DFT results

1. cubic AuPdNb6 [Pm-3, No. 200]: SCAN (remark: doubtful: it includes the strain energy of another functional's geometry) mixing enthalpy with respect to Pm-3n Nb3Au and Pm-3n Nb3Pd 0.614 meV/atom